Computed values

r2SCAN run on tetragonal Cd₂GeP₄Sn (space group I-4, tetragonal) finished: splitting between the lowest and next conduction bands at the conduction band minimum = 0.75 eV, minimum energy spacing between the highest and second-highest valence bands near the band edge = 0.06 eV, minimum eigenvalue of the hole effective-mass tensor = 0.32 m_0, highest hole effective mass in any crystal direction = 0.50 m_0, absolute VBM offset between spin channels = 0.00 eV, energy separation to the next band at the valence band maximum = 0.14 eV
r2SCAN run on LuGG garnet finished: splitting between the lowest and next conduction bands at the conduction band minimum = 1.59 eV, minimum energy spacing between the highest and second-highest valence bands near the band edge = 0.00 eV, minimum eigenvalue of the hole effective-mass tensor = 5.31 m_0, highest hole effective mass in any crystal direction = 5.31 m_0, absolute VBM offset between spin channels = 0.00 eV, energy separation to the next band at the valence band maximum = 0.00 eV
r2SCAN run on Pb2MgO5 (space group Cmcm) finished: splitting between the lowest and next conduction bands at the conduction band minimum = 2.10 eV, minimum energy spacing between the highest and second-highest valence bands near the band edge = 0.03 eV, minimum eigenvalue of the hole effective-mass tensor = 0.75 m_0, highest hole effective mass in any crystal direction = 11.25 m_0, absolute VBM offset between spin channels = 0.00 eV, energy separation to the next band at the valence band maximum = 0.13 eV
r2SCAN+rVV10 run on orthorhombic lead lutetium sulfide (PbLu₂S₄) (space group Pnma, orthorhombic) finished: splitting between the lowest and next conduction bands at the conduction band minimum = 0.02 eV, minimum energy spacing between the highest and second-highest valence bands near the band edge = 0.00 eV, minimum eigenvalue of the hole effective-mass tensor = 0.80 m_0, highest hole effective mass in any crystal direction = 2.41 m_0, absolute VBM offset between spin channels = 0.00 eV, energy separation to the next band at the valence band maximum = 0.04 eV
r2SCAN run on CaZnO2 (space group Pnma) finished: splitting between the lowest and next conduction bands at the conduction band minimum = 1.47 eV, minimum energy spacing between the highest and second-highest valence bands near the band edge = 0.00 eV, minimum eigenvalue of the hole effective-mass tensor = 0.67 m_0, highest hole effective mass in any crystal direction = 17.63 m_0, absolute VBM offset between spin channels = 0.00 eV, energy separation to the next band at the valence band maximum = 0.17 eV
r2SCAN+rVV10 run on trigonal hafnium molybdate (HfMo₂O₈) (space group P-3m1, trigonal) finished: splitting between the lowest and next conduction bands at the conduction band minimum = 0.00 eV, minimum energy spacing between the highest and second-highest valence bands near the band edge = 0.00 eV, minimum eigenvalue of the hole effective-mass tensor = 3.90 m_0, highest hole effective mass in any crystal direction = 4.64 m_0, absolute VBM offset between spin channels = 0.00 eV, energy separation to the next band at the valence band maximum = 0.23 eV
r2SCAN run on pyrochlore praseodymium stannate finished: splitting between the lowest and next conduction bands at the conduction band minimum = 1.66 eV, minimum energy spacing between the highest and second-highest valence bands near the band edge = 0.00 eV, minimum eigenvalue of the hole effective-mass tensor = 2.01 m_0, highest hole effective mass in any crystal direction = 2.01 m_0, absolute VBM offset between spin channels = 0.00 eV, energy separation to the next band at the valence band maximum = 0.00 eV
r2SCAN run on LuO₃Rh perovskite finished: splitting between the lowest and next conduction bands at the conduction band minimum = 0.05 eV, minimum energy spacing between the highest and second-highest valence bands near the band edge = 0.00 eV, minimum eigenvalue of the hole effective-mass tensor = 2.70 m_0, highest hole effective mass in any crystal direction = 3.56 m_0, absolute VBM offset between spin channels = 0.00 eV, energy separation to the next band at the valence band maximum = 0.02 eV
r2SCAN run on cubic perovskite barium metasilicate finished: splitting between the lowest and next conduction bands at the conduction band minimum = 3.97 eV, minimum energy spacing between the highest and second-highest valence bands near the band edge = 0.00 eV, minimum eigenvalue of the hole effective-mass tensor = 1.67 m_0, highest hole effective mass in any crystal direction = 1.67 m_0, absolute VBM offset between spin channels = 0.00 eV, energy separation to the next band at the valence band maximum = 0.00 eV
r2SCAN run on trigonal lutetium oxyselenide (Lu₂O₂Se) (space group P-3m1, trigonal) finished: splitting between the lowest and next conduction bands at the conduction band minimum = 1.91 eV, minimum energy spacing between the highest and second-highest valence bands near the band edge = 0.00 eV, minimum eigenvalue of the hole effective-mass tensor = 0.50 m_0, highest hole effective mass in any crystal direction = 5.55 m_0, absolute VBM offset between spin channels = 0.00 eV, energy separation to the next band at the valence band maximum = 0.00 eV
r2SCAN run on orthorhombic lutetium orthoaluminate (LuAlO₃) (space group Pnma, orthorhombic) finished: splitting between the lowest and next conduction bands at the conduction band minimum = 0.47 eV, minimum energy spacing between the highest and second-highest valence bands near the band edge = 0.00 eV, minimum eigenvalue of the hole effective-mass tensor = 2.62 m_0, highest hole effective mass in any crystal direction = 4.80 m_0, absolute VBM offset between spin channels = 0.00 eV, energy separation to the next band at the valence band maximum = 0.04 eV
r2SCAN run on orthorhombic calcium zirconium trioxide finished: splitting between the lowest and next conduction bands at the conduction band minimum = 0.16 eV, minimum energy spacing between the highest and second-highest valence bands near the band edge = 0.00 eV, minimum eigenvalue of the hole effective-mass tensor = 1.35 m_0, highest hole effective mass in any crystal direction = 6.10 m_0, absolute VBM offset between spin channels = 0.00 eV, energy separation to the next band at the valence band maximum = 0.07 eV
r2SCAN run on rhombohedral yttrium cyanamide (Y₂(CN₂)₃) (space group R-3c, rhombohedral) finished: splitting between the lowest and next conduction bands at the conduction band minimum = 0.25 eV, minimum energy spacing between the highest and second-highest valence bands near the band edge = 0.00 eV, minimum eigenvalue of the hole effective-mass tensor = 2.04 m_0, highest hole effective mass in any crystal direction = 3.72 m_0, absolute VBM offset between spin channels = 0.00 eV, energy separation to the next band at the valence band maximum = 0.06 eV
r2SCAN run on beta-zirconium(IV) molybdate finished: splitting between the lowest and next conduction bands at the conduction band minimum = 0.28 eV, minimum energy spacing between the highest and second-highest valence bands near the band edge = 0.00 eV, minimum eigenvalue of the hole effective-mass tensor = 2.45 m_0, highest hole effective mass in any crystal direction = 4.55 m_0, absolute VBM offset between spin channels = 0.00 eV, energy separation to the next band at the valence band maximum = 0.30 eV
r2SCAN run on monoclinic calcium tungsten nitride (CaWN₃) (space group C2/m, monoclinic) finished: splitting between the lowest and next conduction bands at the conduction band minimum = 2.02 eV, minimum energy spacing between the highest and second-highest valence bands near the band edge = 0.84 eV, minimum eigenvalue of the hole effective-mass tensor = 0.47 m_0, highest hole effective mass in any crystal direction = 5.00 m_0, absolute VBM offset between spin channels = 0.00 eV, energy separation to the next band at the valence band maximum = 1.02 eV
r2SCAN run on orthorhombic B₅Lu₃O₁₂ (space group Pmna, orthorhombic) finished: splitting between the lowest and next conduction bands at the conduction band minimum = 0.31 eV, minimum energy spacing between the highest and second-highest valence bands near the band edge = 0.00 eV, minimum eigenvalue of the hole effective-mass tensor = 3.41 m_0, highest hole effective mass in any crystal direction = 19.41 m_0, absolute VBM offset between spin channels = 0.00 eV, energy separation to the next band at the valence band maximum = 0.08 eV